Computed values

Crystal & Space group & experiment & Functional & Remark & Result \\
\hline
NaMn$_3$S$_6$ & P$\bar{3}$m1, No. 164 & - & r2SCAN+DMFT at 600 K with a fixed double counting & - & DMFT magnetic-ion character of the band-edge states (lesser of the two edge values, 0 if there is no gap or a broad band defines it) 0.00 % \\
TiNb$_3$S$_6$ & P6$_3$22, No. 182 & - & r2SCAN+rVV10 & the magnetic order is undecided & net magnetization 0.1 μB/atom \\
bixbyite-type Yb$_2$S$_3$ & - & Yb2S3 (phase not stated): density 6.04 g/cm³ (X-ray) & DFT (r2SCAN) & - & ρ$_{calc}$ 5.96 g/cm^3; ΔE vs. competing phases 72 meV/atom; atomization energy per atom 4.60 eV per atom \\
GaV$_2$O$_5$ & P$\bar{1}$, No. 2 & - & r2SCAN+U & - & formation enthalpy -2.4 eV per atom \\